According to r2SCAN, BiIr4S8 [No. 12] has a DOS(E_F) of 0.035 per eV per atom.

According to r2SCAN, Ta2Se3 [No. 11] has a DOS(E_F) of 0.38 per eV per atom.

According to r2SCAN, CaNi4Cu [No. 216] has a DOS(E_F) of 0.73 per eV per atom.

According to r2SCAN, V3Se2S2 [C2/m] has a DOS(E_F) of 0.057 per eV per atom.

According to r2SCAN, Rh6Ga5Al [No. 71] has a DOS(E_F) of 0.31 per eV per atom.

According to r²SCAN+rVV10, Ca6RhPt [No. 38] has a DOS(E_F) of 0.54 per eV per atom.

At the r2SCAN level, RuIrSi2 [Cm] shows a DOS(E_F) of 0.30 per eV per atom.

According to r2SCAN, Ta3RhPt2 [P4/mmm] has a DOS(E_F) of 0.63 per eV per atom.

At the r2SCAN level, Ca3ZnGe3 [No. 12] shows a DOS(E_F) of 0.21 per eV per atom.

According to r2SCAN, HfZrTiNi4As4 [Pm] has a DOS(E_F) of 0.20 per eV per atom.

According to r2SCAN, Ag13Ga2 [P-1] has a DOS(E_F) of 0.26 per eV per atom.

At the r²SCAN+rVV10 level, Nb2CSe2 [No. 166] shows a DOS(E_F) of 0.20 per eV per atom.

At the r2SCAN level, Y6C2Se3S [C2/m] shows a DOS(E_F) of 0.33 per eV per atom.

According to r2SCAN, Sr2MgZn2 [No. 15] has a DOS(E_F) of 0.80 per eV per atom.

At the r2SCAN level, TiAl12 [No. 204] shows a DOS(E_F) of 0.66 per eV per atom.

At the r²SCAN+rVV10 level, TeSe [No. 59] shows a DOS(E_F) of 0.15 per eV per atom.

At the r2SCAN level, La2RhCu3 [No. 25] shows a DOS(E_F) of 0.64 per eV per atom.

According to r²SCAN+rVV10, SrYSe2 [R-3m] has a DOS(E_F) of 0.38 per eV per atom.

At the r2SCAN level, Ru2RhPt [No. 51] shows a DOS(E_F) of 1.06 per eV per atom.

According to r2SCAN, Y3RhPt2In3 [No. 189] has a DOS(E_F) of 0.80 per eV per atom.

At the r2SCAN level, YPtSi3 [No. 107] shows a DOS(E_F) of 0.29 per eV per atom.

At the r2SCAN level, RhIrZnIn [No. 216] shows a DOS(E_F) of 0.28 per eV per atom.

According to r2SCAN, IrPt2Sb6 [No. 162] has a DOS(E_F) of 0.32 per eV per atom.

According to r2SCAN, W5RuIr6 [No. 71] has a DOS(E_F) of 0.50 per eV per atom.

According to r2SCAN, Er5Ir4Si10 [P4/mbm] has a DOS(E_F) of 0.35 per eV per atom.

According to r2SCAN, LaZn4Ge3 [No. 123] has a DOS(E_F) of 0.22 per eV per atom.

At the r2SCAN level, LiMgPb2 [No. 123] shows a DOS(E_F) of 0.32 per eV per atom.

At the r2SCAN level, Ti3Pd4Al2 [No. 12] shows a DOS(E_F) of 0.54 per eV per atom.

According to r2SCAN, Ir2CrAl [No. 139] has a DOS(E_F) of 0.40 per eV per atom.

At the r2SCAN level, Mg3NiGa3 [C2/m] shows a DOS(E_F) of 0.33 per eV per atom.

At the r2SCAN level, Sc2Hf3TaN6 [No. 12] shows a DOS(E_F) of 0.25 per eV per atom.

At the r2SCAN level, Ca3Ga2 [No. 15] shows a DOS(E_F) of 0.56 per eV per atom.